{"compound": "Ir₂Mg₂Si", "space_group": "P4/mbm", "method": "HSE06", "remark": "doubtful: it includes the strain energy of another functional's geometry", "E_f [eV atom⁻¹]": -0.66}
{"compound": "AgGa₂Rh₂", "space_group": "P4/mbm", "system": "neutral gallium monovacancy (V_Ga), 30-atom supercell", "method": "HSEsol", "density of states N(E) averaged over approximately E_F ± 0.4 eV [states/eV per atom]": 0.334}
{"compound": "LaNi2Ga", "space_group": "R-3m", "method": "r²SCAN+rVV10", "V/N [A^3/atom]": 17.9}
{"compound": "barium stannate", "space_group": "Imma", "system": "gallium dopant on a tin site (Ga_Sn), site fraction 1/6", "method": "SevenNet-l3i5+D3(BJ) (machine-learned potential)", "remark": "doubtful", "substitution energy [eV]": 1.31}